Calculated properties

Calculations on Pr2Au5Zn5 [Pmmm] with r2SCAN+rVV10 yield a ΔE_f of -0.53 eV per atom. Calculations on ZnNa2Br4 [Pnma] with r2SCAN+rVV10 yield a volumetric mass density of 3.56 g/cm^3, an E_compound − E_competing phases of -2 meV/atom and an atomization energy per atom of 2.87 eV per atom.